Calculated properties

Task: estimate the r²SCAN+D3(BJ) result for Na6Si2O7 (P2/c).
Answer: theoretical smallest direct gap 4.082 eV

Task: estimate the GW (G0W0 from HSE06) result for KIrS2 (R-3m).
Answer: theoretical smallest direct gap 2.624 eV

Task: estimate the GGA-PBEsol result for monoclinic ordered In0.5Al0.5S (Cm, no. 8).
Answer: theoretical smallest direct gap 0.858 eV

Task: estimate the HSE06+D3(BJ) result for monoclinic Hf2Ti2SnS10 (C2/m, no. 12) ((100)-plane biaxial strain: +2.4%, cell clamped out of plane).
Answer: theoretical smallest direct gap 1.553 eV